Simulation summary

* Mo$_3$ZrN$_4$ (space group P$\bar{3}$m1), external pressure of 3 GPa: DFT-r2SCAN lattice constant a 2.891 angstrom, unit cell dimension c 11.49 angstrom, ρ 8.691 g/cm³, mean nearest-neighbour (NN) spacing 2.178 angstrom, shortest Mo–neighbor distance in the first coordination shell 2.155 angstrom, longest center-to-vertex distance in the Mo coordination polyhedron 2.192 angstrom